Computed values

Q: What does transition-state theory on ωB97M-V//r2SCAN+rVV10 give for the reaction O-H* + AlMe2(OiPr) → O-AlMe2* + iPrOH (AlMe2(OiPr) = isopropoxodimethylaluminium) on amorphous HfO2 with 6.7×10¹⁴ OH/cm² (at a gas pressure of 10 Pa, in a 1.19 nm² simulation cell) (remark: r2SCAN+rVV10 missed its lab check on sticking probabilities; one patch of a glass that a learned potential made)?
A: The log10 of the reaction probability at 250 °C is 0.0.

Q: What does transition-state theory with Eckart tunneling on ωB97M-V//ωB97X-D3(BJ) give for the protonolysis reaction TiI4(g) + H2O2(g) → Ti(OOH)I3(g) + HI(g) (remark: this method missed its lab check on rates)?
A: The high-pressure-limit log₁₀(reaction efficiency per collision) at 100 °C is -6.3, the high-pressure-limit log₁₀(reaction efficiency per collision) at 200 °C is -6.0, the high-pressure-limit log₁₀(reaction efficiency per collision) at 300 °C is -5.8 and the high-pressure-limit log₁₀(reaction efficiency per collision) at 400 °C is -5.6.

Task: estimate the transition-state theory with Eckart tunneling on ωB97M-V//ωB97X-D3(BJ) result for MoO2F2 + SiHCl3 → MoO2(SiCl3)F + HF (silylation, gas phase) (remark: not checked against measurements).
Answer: high-pressure-limit log₁₀(reaction efficiency per collision) at 100 °C -31.1, high-pressure-limit log₁₀(reaction efficiency per collision) at 200 °C -25.6, high-pressure-limit log₁₀(reaction efficiency per collision) at 300 °C -22.1 and high-pressure-limit log₁₀(reaction efficiency per collision) at 400 °C -19.5

Task: estimate the transition-state theory on HSE06-D3(BJ)//r2SCAN+rVV10 result for the reaction N-H* + MoO2(acac)2 → N-MoO2(acac)* + Hacac (MoO2(acac)2 = bis(acetylacetonato)dioxomolybdenum) on AlN(0001) surface terminated by NH2 on three quarters of the top Al and by NH3 on the remaining quarter (at a gas pressure of 10 Pa, in a 1.00 nm² simulation cell) (remark: r2SCAN+rVV10 missed its lab check on sticking probabilities; a higher saddle may lie on the way; an unconfirmed saddle; an upper limit; from a constrained structure, not a true saddle; the polar slab has an unscreened field).
Answer: log10 of the reaction probability at 250 °C -13.5

Task: estimate the transition-state theory with Eckart tunneling on ωB97M-V//ωB97X-D3(BJ) result for the gas-phase oxidative addition Ir(CH2CHCH2)(CO)3 + SiH2Cl2 → Ir(CH2CHCH2)(SiH2Cl)Cl(CO)3 (remark: this method missed its lab check on rates; may be far slower at low pressure).
Answer: high-pressure-limit log₁₀(reaction efficiency per collision) at 100 °C -21.5, high-pressure-limit log₁₀(reaction efficiency per collision) at 200 °C -18.2, high-pressure-limit log₁₀(reaction efficiency per collision) at 300 °C -16.0 and high-pressure-limit log₁₀(reaction efficiency per collision) at 400 °C -14.4

Task: estimate the transition-state theory with Eckart tunneling on ωB97M-V//ωB97X-D3(BJ) result for the insertion reaction SiH2I2 + SiCl2 → SiH2ISiCl2I in the gas phase (remark: this method missed its lab check on rates; may be far slower at low pressure).
Answer: high-pressure-limit log₁₀(reaction efficiency per collision) at 100 °C -11.4, high-pressure-limit log₁₀(reaction efficiency per collision) at 200 °C -10.2, high-pressure-limit log₁₀(reaction efficiency per collision) at 300 °C -9.4 and high-pressure-limit log₁₀(reaction efficiency per collision) at 400 °C -8.8

Task: estimate the transition-state theory on rev-vdW-DF2//r2SCAN+rVV10 result for the reaction Mo(C6H6)2 → C12H11Mo* + H* (by C-H scission, on the surface's metal atoms) at a full inhibitor layer of butanethiol (bound by BuSH → C4H9S* + ½ H2; 5.6 per nm²), less one molecule per cell, on pristine TiN(100) (at a gas pressure of 10 Pa, in a 1.78 nm² simulation cell) (remark: not checked against measurements; a structure isn't fully relaxed; no saddle was found; the inhibitors move aside, over an unknown barrier; the products lie above the transition state; the reference layer relaxed to a lower form; with estimated vibrations).
Answer: log10 of the reaction probability at 250 °C -35.2

Q: What does transition-state theory with Eckart tunneling on ωB97M-V//ωB97X-D3(BJ) give for MoO2Cl2 + SiH4 → MoO2(SiH3)Cl + HCl (silylation, gas phase) (remark: not checked against measurements)?
A: The high-pressure-limit log₁₀(reaction efficiency per collision) at 100 °C is -27.1, the high-pressure-limit log₁₀(reaction efficiency per collision) at 200 °C is -22.1, the high-pressure-limit log₁₀(reaction efficiency per collision) at 300 °C is -18.7 and the high-pressure-limit log₁₀(reaction efficiency per collision) at 400 °C is -16.4.

Q: What does transition-state theory with Eckart tunneling on ωB97M-V//ωB97X-D3(BJ) give for the gas-phase oxidative addition Co(CO)2(NO) + Si2H6 → Co(SiH3)2(CO)2(NO) (remark: this method missed its lab check on rates; spin-contaminated; overstated, as the saddle lies below the reactants; may be far slower at low pressure)?
A: The high-pressure-limit log₁₀(reaction efficiency per collision) at 100 °C is -6.3, the high-pressure-limit log₁₀(reaction efficiency per collision) at 200 °C is -6.3, the high-pressure-limit log₁₀(reaction efficiency per collision) at 300 °C is -6.4 and the high-pressure-limit log₁₀(reaction efficiency per collision) at 400 °C is -6.4.

Task: estimate the transition-state theory on rev-vdW-DF2//r2SCAN+rVV10 result for the reaction O-H* + Hf(MeCp)2Me(OMe) → O-Hf(MeCp)2Me* + MeOH (Hf(MeCp)2Me(OMe) = methoxo(methyl)bis(methylcyclopentadienyl)hafnium) on Mo native oxide, modeled as a-MoO3 with 4.1 OH/nm² (at a gas pressure of 10 Pa, in a 1.46 nm² simulation cell) (remark: this method missed its lab check on sticking probabilities; a lower, reacted state exists; an upper limit; from a constrained structure, not a true saddle; one patch of a glass that a learned potential made; with estimated vibrations).
Answer: log10 of the reaction probability at 250 °C -1.0

Task: estimate the transition-state theory with Eckart tunneling on ωB97M-V//ωB97X-D3(BJ) result for the gas-phase silylation Ti(N(CH3)2)3Cp + Si2H6 → Ti(N(CH3)2)2(SiH3)Cp + SiH3N(CH3)2 (remark: not checked against measurements).
Answer: high-pressure-limit log₁₀(reaction efficiency per collision) at 100 °C -25.6, high-pressure-limit log₁₀(reaction efficiency per collision) at 200 °C -22.0, high-pressure-limit log₁₀(reaction efficiency per collision) at 300 °C -19.6 and high-pressure-limit log₁₀(reaction efficiency per collision) at 400 °C -17.9

Q: What does transition-state theory with Eckart tunneling on ωB97M-V//ωB97X-D3(BJ) give for Ti(CH3)Cl3 + SiH4 → Ti(SiH3)Cl3 + CH4 (silylation, gas phase) (remark: not checked against measurements)?
A: The high-pressure-limit log₁₀(reaction efficiency per collision) at 100 °C is -21.3, the high-pressure-limit log₁₀(reaction efficiency per collision) at 200 °C is -17.7, the high-pressure-limit log₁₀(reaction efficiency per collision) at 300 °C is -15.3 and the high-pressure-limit log₁₀(reaction efficiency per collision) at 400 °C is -13.5.